First-principles data

Compound & Space group & Case & Theory & Result \\
\hline
Al2In4As5Sb & P1, #1 & - & DFT (r2SCAN) & a 4.267 Å; unit-cell edge length b 7.402 Å; c-axis length 11.29 Å \\
Cr2SbBr2I & Pmm2, #25 & two-dimensional structure, 2 layers & HSE03 & maximum spin magnetic moment on a single atom 3.677 μB \\